RhPt2B (Pmmn) was studied in r2SCAN, where its average partial charge on rhodium by Bader partitioning equals -0.01 e, its average partial charge on platinum by Bader partitioning equals -0.23 e and its average partial charge on boron by Bader partitioning equals 0.47 e.